Simulation summary

Q: What does r2SCAN meta-GGA give for the (101) face of TiSe (titanium(II) selenide) [Pnma] (Se termination above Ti₂Se)?
A: The tensile surface stress averaged over directions is 2.0 N/m.

Q: What does r2SCAN+rVV10 with HSE06 band edges give for I incorporated on the Se sublattice in RbBSe₃ [P2₁/c] (site 4e at 0.04 0.69 0.86, in the growth that favours it most)?
A: The formation energy with Fermi level at valence band top (charge +1) is 1.03 eV, the formation energy with Fermi level at valence band top (charge 0) is 1.78 eV and the formation energy with Fermi level at valence band top (charge -1) is 3.15 eV.

Q: What does r2SCAN with HSE06 band edges give for Y on the Ga site in Y₃GaS₆ [Cmc2₁] (in the growth that favours it most)?
A: The formation energy with Fermi level at valence band top (charge 0) is 1.43 eV, the formation energy with Fermi level at valence band top (charge -1) is 4.62 eV and the formation energy with Fermi level at valence band top (charge -2) is 6.75 eV.

Task: estimate the r2SCAN meta-GGA result for the (010) surface of Ba5Si2N6 [P212121] (ending in Ba over Ba, N and N) (remark: The ionisation energy lies outside the usual range, so it may be wrong).
Answer: empty surface states below conduction bottom 1.68 eV and tensile surface stress averaged over directions 1.1 N/m

Task: estimate the r2SCAN meta-GGA result for the (100) face of Nb₅GaSb₂ [I4/mcm] (Nb termination above Sb).
Answer: tensile surface stress averaged over directions 2.2 N/m

Task: estimate the r2SCAN+rVV10 with HSE06 band edges result for a Sr interstitial in SrCa₂P₂ [P3̄m1] (in the growth that favours it most) (remark: further charges may be stable).
Answer: formation energy with Fermi level in mid gap 0.26 eV

Q: What does r2SCAN meta-GGA give for platinum dissolved at low concentration in 211 MAX phase chromium aluminium carbide (remark: it replaces Al)?
A: The heat of solution at saturation is 1.36 eV and the change of volume is 2.1 Å³ per solute atom.

Task: estimate the r2SCAN+rVV10 with HSE06 band edges result for F on Te's site in AgCuAl2Te4 [I-42m] (in the growth that favours it most).
Answer: formation energy with Fermi level at valence band top (charge +1) 2.03 eV, formation energy with Fermi level at valence band top (charge 0) 3.05 eV and formation energy with Fermi level at valence band top (charge -1) 3.37 eV

Q: What does r2SCAN with HSE06 band edges give for Cl incorporated on the S sublattice in 8H-zinc monosulfide (site 2b at 1/3 2/3 0.84)?
A: The transition level above valence band (+1/0) is 3.35 eV, the transition level below conduction band (+1/0) is 0.04 eV, the transition level above valence band (0/-1) is 3.36 eV and the transition level below conduction band (0/-1) is 0.03 eV.
Experiment gives ZnS (phase not stated) a defect level below the conduction band of 0.1 eV (for Cl, donor, Cl on S site) and a defect level below the conduction band of 100 meV (for Cl, donor, anion site).

Q: What does r2SCAN meta-GGA give for a neutral Gd vacancy defect in pyrochlore gadolinium titanate (Gd-rich)?
A: The unrelaxed formation energy is 15.00 eV and the change of net moment is 6 μB.

Q: What does HSE06 hybrid DFT give for Sr(H₂SO₄)(HSO₄)₂ [P1̄]?
A: The calculated layer band gap is 8.10 eV.

Task: estimate the r2SCAN meta-GGA result for the (011̄2) face of AgIrF₆ [R3̄] (F termination above 2 F).
Answer: surface energy 0.13 J/m2

Q: What does HSE06 hybrid DFT give for a defect pair of an O vacancy defect and Ti incorporated on the Hf sublattice in hafnon (hafnium(IV) silicate)?
A: The net spin moment (charge +2) is 0 μB, the net spin moment (charge +1) is 1 μB, the net spin moment (charge 0) is 0 μB, the net spin moment (charge -1) is 1 μB and the net spin moment (charge -2) is 2 μB.

Task: estimate the r2SCAN+rVV10 result for the (101̄2) face of Rb₃Sb₂Br₉ [P3̄m1] (half a plane of Br termination above Sb, from the bulk band edges).
Answer: electron affinity 3.92 eV

Q: What does HSE06 hybrid DFT give for N incorporated on the O sublattice in SrAu₂O₄ [I4₁/a]?
A: The transition level above valence band (0/-1) is 2.56 eV and the transition level below conduction band (0/-1) is 0.70 eV.

Q: What does r2SCAN meta-GGA give for the (110) face of permingeatite (Cu₃SbSe₄) (half a plane of Se termination above 2 Cu)?
A: The work function is 5.51 eV.

Q: What does r2SCAN meta-GGA give for the (111) face of Cu3Au-type Mn₃Ge (Mn₃Ge termination above Mn₃Ge)?
A: The work function is 4.31 eV.

Q: What does r2SCAN meta-GGA give for a defect pair of a W vacancy defect and Cl incorporated on the S sublattice in 2H-tungsten(IV) sulfide?
A: The transition level above valence band (0/-1) is 0.14 eV and the transition level above valence band (-1/-2) is 0.69 eV.

Task: estimate the r2SCAN meta-GGA result for the (011) face of Cu₂TiS₄ [Imma] (half a plane of CuTi₂ termination above 3 S).
Answer: work function 5.75 eV

Q: What does r2SCAN meta-GGA give for sulfur dissolved at low concentration in Ta₃Al₂C [P4₁32] (remark: it replaces C; with a chemical potential of -1.62 eV for the replaced atom)?
A: The heat of solution from its element is -0.82 eV.

Task: estimate the r2SCAN with HSE06 band edges result for N incorporated on the S sublattice in Hg₂ZnS₃ [Cmc2₁] (site 4a at 0 0.36 0.85).
Answer: transition level above valence band (+2/+1) 0.29 eV, transition level below conduction band (+2/+1) 0.97 eV, transition level above valence band (+1/-1) 0.45 eV and transition level below conduction band (+1/-1) 0.81 eV

Q: What does r2SCAN+rVV10 with HSE06 band edges give for Ge incorporated on the As sublattice in BaGa₂As₂ [P2₁/c] (site 4e at 0.24 0.68 0.05)?
A: The transition level above valence band (0/-1) is 0.24 eV and the transition level below conduction band (0/-1) is 1.49 eV.

Q: What does HSE06 hybrid DFT give for the (001) face of C₁₄H₁₄MnN₂O₅S₂ [C2/c] (H (out of CHS) termination above half a plane of H, CS (out of CHS), H, C, 2 C, O, CH, C, HO, C, N, H, H, MnO, H, H, N, C, HO, C, CH, O, 2 C, C, H and CHS, from the bulk band edges)?
A: The ionization energy is 5.25 eV.

Q: What does r2SCAN with HSE06 band edges give for Fe on Ti's site in tetragonal BaTiO3 [P4mm] (in the growth that favours it most) (remark: further charges may be stable; By its imaginary polar vibration the perfect crystal would distort at 0 K, and these numbers are for the undistorted form)?
A: The formation energy with Fermi level in mid gap is 0.17 eV.